Computed values

amorphous-state HfF4, ligand transfer F* + AlH(CH3)2 → H* + AlF(CH3)2, which hands H to a top Hf atom (originally bonded to 6 F), simulation cell with a 1.39 nm² cross-section parallel to the surface / r²SCAN+rVV10 (remark: one site of one small amorphous model) / length of the new H-Hf bond in the product 1.82 Å